formula	space group	method	result
orthorhombic KAuTe	#63	HSE06	theoretical smallest valence-to-conduction band separation at the same k-point 1.79 eV
orthorhombic ScRu2Si2	#57	r²SCAN	ΔEf -0.86 eV atom⁻¹
trigonal Si3AsP2Cl3	#157	r2SCAN+rVV10	ΔEf -0.69 eV atom⁻¹
ScCuGe	P-62m	r²SCAN	density 6.23 g/cc; energy relative to the most stable decomposition products -72 meV/atom; cohesive energy (E_coh) 4.64 eV atom⁻¹; DOS at EF 0.15 per eV per atom
monoclinic Sr2CdZnO4	#11	HSE06	theoretical energy band gap 2.86 eV
wurtzite BeS	-	r2SCAN, of the electrons alone, at long wavelengths	refraction index 2.223; refractive index anisotropy (Δn) 0.023
tetragonal Cu2Al	#139	r²SCAN	mean atomic volume 12.3 Å3/atom
monoclinic BaZr2Se4	#11	r2SCAN+rVV10, from the Fermi surface	directionally averaged Drude plasma energy 2.68 eV
tetragonal BaGaN	#129	r2SCAN+rVV10, from the optical spectrum	intraband plasma frequency 2.39 eV
orthorhombic K2GaSb2	#62	r2SCAN+rVV10	mean atomic volume 35.2 Å3/atom
tetragonal LaIr2Ge2	#129	r²SCAN	ΔEf -0.86 eV atom⁻¹
rhombohedral Ba3SiO	#167	HSE06	mean atomic volume 30.7 Å3/atom